Within MACE-MPA-0 (machine-learned potential), Al<sub>2</sub>FeCu<sub>2</sub> intermetallic [I4/mmm] (remark: without LO-TO splitting) is found to have an ω<sub>max</sub>(Γ) of 310 cm⁻¹.
Within DFT (PBEsol), V4AlSn [I422] (remark: without LO-TO splitting) is found to have an ω<sub>max</sub>(Γ) of 449 cm⁻¹.
Within MACE-MPA-0 (machine-learned potential), La<sub>2</sub>Ni<sub>4</sub>P<sub>3</sub> (lanthanum nickel phosphide) [I-4m2] (remark: without LO-TO splitting) is found to have an ω<sub>max</sub>(Γ) of 348 cm⁻¹.
CrFeAl [I4mm] was studied in SevenNet-l3i5 (machine-learned potential) (remark: doubtful: it relaxed to a cell whose proportions differ from the given one's by over 8%; without LO-TO splitting), where its ω<sub>max</sub>(Γ) equals 393 cm⁻¹.
CsTlRuBr<sub>6</sub> (cesium thallium ruthenium bromide) [F-43m] was studied in SevenNet-l3i5 (machine-learned potential) (remark: without LO-TO splitting), where its ω<sub>max</sub>(Γ) equals 230 cm⁻¹.
Within GFN1-xTB (tight binding), Ag<sub>7</sub>Al intermetallic [P-1] (remark: without LO-TO splitting) is found to have an ω<sub>max</sub>(Γ) of 175 cm⁻¹.
Within EAM (force field), TaMo<sub>15</sub> intermetallic [Pm-3m] (remark: without LO-TO splitting) is found to have an ω<sub>max</sub>(Γ) of 285 cm⁻¹.
Within hybrid DFT (HSE06), MoRu<sub>2</sub>Zn intermetallic [Fm-3m] (remark: without LO-TO splitting) is found to have an ω<sub>max</sub>(Γ) of 248 cm⁻¹.